Simulation summary

Crystal; System; Theory; Remark; Reaction enthalpy ΔH_r (298 K) [kJ mol⁻¹]
gas-phase reaction WCl5 + Si(OSiH3)3 → WCl4 + SiCl(OSiH3)3; "second reactant: a molecular model of an E′ centre, which is a threefold Si with an unpaired electron; surface modeled: silica"; CCSD(T)//ωB97X-D3(BJ); "not checked against measurements; strong spin-orbit coupling is left out"; -240.6